- BaSb₂Sr₂ (P3̄m1), 121Sb Mössbauer parameters: r2SCAN+rVV10 isomer shift at Sb nuclei (InSb standard) 1.33 mm/s, Sb quadrupole coupling constant -0.86 mm/s, EFG tensor eigenvalue Vzz for Sb 1.95 ×10²¹ V/m², η of the EFG at Sb 0.00
- CdO₆TiU (P3̄1c): r2SCAN volume per atom 13 Å³/atom
- Ca₂Sb₃Sr₃ (P6₃/mcm): r2SCAN+rVV10 Fermi-level density of states g(EF) in the presence of SOC 0.016 per eV per atom
- Ag2SiTe3 (Cmc21): HSE06 calculated energy band gap 1.3 eV
- Br₂Cl₂Mo (C2/m): r2SCAN+U+rVV10 n-type DOS effective mass 6.3 m₀, effective conduction band density of states (300 K) 4e+20 cm⁻³, energy offset of the next same-spin conduction band 0.07 eV, hole mass 6.2 m₀, hole DOS effective mass 7.4 m₀, effective density of states at the valence band edge at 300 K 5.1e+20 cm⁻³
- AgAsNb₄O₁₃ (Cmcm): r2SCAN EFG tensor eigenvalue Vzz for Ag -11.1 ×10²¹ V/m², η of the EFG at Ag 0.92, EFG tensor eigenvalue Vzz for As -0.74 ×10²¹ V/m², η of the EFG at As 0.02, magnitude of CQ(As) 5.56 MHz, highest ν_NQR(As) 2.78 MHz
- MnMoO₆Ta (P4₂nm): r2SCAN+U Pugh ratio (K/G) 2.17, longitudinal sound velocity 6.66 km/s, transverse elastic wave velocity vt 3.56 km/s, mean sound speed 3.97 km/s, θ_Debye 523 K, glass limit of κ_lat 1.5 W m-1 K-1
- Al₅AuTe₈ (P4̄2m): r2SCAN+rVV10 average electron effective mass 0.51 m₀
- InLa₂Pt₃Si₄ (P4̄m2): r2SCAN lanthanum 5d density of states at the Fermi energy per eV per lanthanum atom 0.43, lanthanum 4f density of states at the Fermi energy per eV per lanthanum atom 0.089, platinum 5d density of states at the Fermi energy per eV per platinum atom 0.17, indium 5s density of states at the Fermi energy per eV per indium atom 0.043, indium 5p density of states at the Fermi energy per eV per indium atom 0.12, silicon 3p density of states at the Fermi energy per eV per silicon atom 0.22
- BaBr₆NaTb (P3̄1c): r2SCAN+rVV10 n-type DOS effective mass 4.9 m₀, effective conduction band density of states (300 K) 2.7e+20 cm⁻³, energy separation to the next conduction band 0.00 eV, hole mass 4.2 m₀, hole DOS effective mass 9.5 m₀, effective density of states at the valence band edge at 300 K 7.3e+20 cm⁻³
- GdNaPo₂ (R3̄m): r2SCAN+rVV10 hole effective mass mh* in the (001) plane 0.40 m₀, hole mass parallel to the c-axis 2.1 m₀
- CrMnTa (Imma): r2SCAN Bader partial charge averaged over Ta sites 0.71 e, Bader partial charge averaged over Cr sites -0.21 e, Bader partial charge averaged over Mn sites -0.51 e